Q: What does PBEsol give for the band of the bend of CH bonded to two C and Hf (mixed with the C-C stretch of CH bonded to two C and Hf; the highest in wavenumber of 6 such; 4 modes per cell) at the reacting site after the step O-H* + HfCp2Cl2 → O-Hf(C5H5)2Cl* + HCl on OH-terminated α-cristobalite SiO₂(101) with 4.9 single Si-OH groups per nm² (computational cell 1.6 nm² in area) (remark: such values missed their lab check in r2SCAN+rVV10; the product may have lower forms)?
A: The intensity-weighted average harmonic wavenumber is 1429 cm^-1.

Q: What does PBEsol give for the band of the Hf-N stretch of NH bonded to C and Hf (mixed with the skeletal bend at CH bonded to two C; bend of NH bonded to C and Hf; the higher in wavenumber of 2 such; one mode per cell) at the reacting site after the step OH* + aniline → NHPh* + H2O on hydroxylated (-111) surface of monoclinic HfO₂ with 2.3 terminal OH/nm² and 2.3 bridging OH/nm² (computational cell 1.3 nm² in area) (remark: such values missed their lab check in r2SCAN+rVV10; the product may have lower forms)?
A: The ω_harm is 584 cm^-1.

Task: estimate the r²SCAN+rVV10 result for the band of the bend of SiH bonded to Ge and two Si (2 modes per cell) at the reacting site after the step SiH2* → SiH* + H* (bridging neighbouring atoms of two dimers in one row (Ge and Ge)) on otherwise clean Si(001)-2×1 (2.4 nm² cell) (remark: the product may have lower forms).
Answer: intensity-weighted average harmonic wavenumber 623 cm^-1 and harmonic frequency with H replaced by D 465 cm^-1

Q: What does PBEsol give for the band of the bend of SiH bonded to four Mo (2 modes per cell) at the reacting site after the step SiH2* → SiH* + H* (earlier: SiH4 dissociates at its bond to H, then the fragment gives H to the face) on bare Mo(110) (1.1 nm² cell) (remark: such values missed their lab check in r2SCAN+rVV10; the product may have lower forms)?
A: The intensity-weighted average harmonic wavenumber is 448 cm^-1.